Simulation summary

When aqueous-phase [CuI(H₂O)₃] (distorted tetrahedral, singlet) is calculated with ωB97M-V/SMD//B3LYP-D4 with no outer waters, the Wiberg bond order of the Cu–I bond is 0.37 and the Wiberg bond index (WBI) of the Cu–water bond is 0.08.
We ran ωB97M-V/SMD//B3LYP-D4 with no outer waters on [CuI(H₂O)₄]+ in water (square pyramidal, doublet) and found that its Wiberg bond order of the Cu–I bond is 0.46, its min. Cu–O(aqua) Wiberg bond order (WBO) is 0.07 and its largest Wiberg index between copper and any aqua ligand is 0.19.